Computed values

ωB97M-V//ωB97X-D3(BJ) predicts that loss of Cl⁻ from gaseous SnClI3⁻ to give SnI3 (remark: not checked against measurements) has a ΔE_diss(0 K) of 2.55 eV.